Calculated properties

r²SCAN + SOC gives electrons in ErCl3 (space group C2/m) a S (900 K, doping 1e+18 cm⁻³) of -768 μV K⁻¹, a S (900 K, doping 1e+19 cm⁻³) of -569 μV K⁻¹, a S (900 K, doping 1e+20 cm⁻³) of -372 μV K⁻¹ and a S (900 K, doping 1e+21 cm⁻³) of -180 μV K⁻¹.
r²SCAN + SOC gives electrons as charge carriers in monoclinic Sr2IrNbO6 (space group C2/m) a S (900 K, doping 1e+18 cm⁻³) of -715 μV K⁻¹, a S (900 K, doping 1e+19 cm⁻³) of -520 μV K⁻¹, a S (900 K, doping 1e+20 cm⁻³) of -323 μV K⁻¹ and a S (900 K, doping 1e+21 cm⁻³) of -134 μV K⁻¹.
HSE06 + SOC predicts that holes in Ba4YCuW2O12 (space group P4/mmm) has a S (900 K, doping 1e+18 cm⁻³) of 753 μV K⁻¹, a S (900 K, doping 1e+19 cm⁻³) of 578 μV K⁻¹, a S (900 K, doping 1e+20 cm⁻³) of 380 μV K⁻¹ and a S (900 K, doping 1e+21 cm⁻³) of 182 μV K⁻¹.
HSE06 + SOC predicts that holes in orthorhombic dilead trioxide (space group Cmcm) has a S (900 K, doping 1e+18 cm⁻³) of 822 μV K⁻¹, a S (900 K, doping 1e+19 cm⁻³) of 624 μV K⁻¹, a S (900 K, doping 1e+20 cm⁻³) of 426 μV K⁻¹ and a S (900 K, doping 1e+21 cm⁻³) of 235 μV K⁻¹.
HSE06 + SOC predicts that electrons in CdS (space group R3m) has a S (900 K, doping 1e+18 cm⁻³) of -418 μV K⁻¹ and a S (900 K, doping 1e+20 cm⁻³) of -80 μV K⁻¹.
r²SCAN + SOC predicts that holes in orthorhombic Na2PtS2 (space group Cmc21) (remark: The undoped crystal's own electrons and holes change the coefficient by 10 μV/K or more up to 10¹⁸ per cm³ at 900 K, and the second set's often at heavier doping and lower temperature too. Those values hang on the gap, and on giving electrons and holes the same relaxation time. r2SCAN usually makes a gap too narrow. HSE06 gives these bands a gap of 2.26 eV) has a S (900 K, doping 1e+18 cm⁻³) of 789 μV K⁻¹, a S (900 K, doping 1e+19 cm⁻³) of 634 μV K⁻¹, a S (900 K, doping 1e+20 cm⁻³) of 436 μV K⁻¹ and a S (900 K, doping 1e+21 cm⁻³) of 237 μV K⁻¹.
HSE06 + SOC predicts that holes in tetragonal Rb3PdF5 (space group P4/mbm) (remark: The holes are so heavy that they may hop rather than move in bands, which the calculation assumes) has a S (900 K, doping 1e+18 cm⁻³) of 857 μV K⁻¹, a S (900 K, doping 1e+19 cm⁻³) of 659 μV K⁻¹, a S (900 K, doping 1e+20 cm⁻³) of 461 μV K⁻¹ and a S (900 K, doping 1e+21 cm⁻³) of 260 μV K⁻¹.
HSE06 + SOC gives holes in LaGaOSe2 (space group Pca21) a S (900 K, doping 1e+18 cm⁻³) of 626 μV K⁻¹, a S (900 K, doping 1e+19 cm⁻³) of 429 μV K⁻¹, a S (900 K, doping 1e+20 cm⁻³) of 245 μV K⁻¹ and a S (900 K, doping 1e+21 cm⁻³) of 117 μV K⁻¹.
HSE predicts that electrons as charge carriers in orthorhombic Ag4Bi2O5 (space group Pnna) has a S (900 K, doping 1e+18 cm⁻³) of -703 μV K⁻¹, a S (900 K, doping 1e+19 cm⁻³) of -505 μV K⁻¹, a S (900 K, doping 1e+20 cm⁻³) of -307 μV K⁻¹ and a S (900 K, doping 1e+21 cm⁻³) of -118 μV K⁻¹.
HSE06 + SOC predicts that holes in CaMg3(CO3)4 (space group R32) (remark: The holes are so heavy that they may hop rather than move in bands, which the calculation assumes) has a S (900 K, doping 1e+18 cm⁻³) of 875 μV K⁻¹, a S (900 K, doping 1e+19 cm⁻³) of 679 μV K⁻¹, a S (900 K, doping 1e+20 cm⁻³) of 481 μV K⁻¹ and a S (900 K, doping 1e+21 cm⁻³) of 289 μV K⁻¹.
HSE06 + SOC predicts that holes in cubic dibismuth tricarbonate (space group I213) has a S (900 K, doping 1e+18 cm⁻³) of 757 μV K⁻¹, a S (900 K, doping 1e+19 cm⁻³) of 558 μV K⁻¹, a S (900 K, doping 1e+20 cm⁻³) of 361 μV K⁻¹ and a S (900 K, doping 1e+21 cm⁻³) of 170 μV K⁻¹.
HSE06 + SOC predicts that holes in stannite-type copper zinc tin sulfide has a S (900 K, doping 1e+18 cm⁻³) of 723 μV K⁻¹, a S (900 K, doping 1e+19 cm⁻³) of 533 μV K⁻¹, a S (900 K, doping 1e+20 cm⁻³) of 337 μV K⁻¹ and a S (900 K, doping 1e+21 cm⁻³) of 159 μV K⁻¹.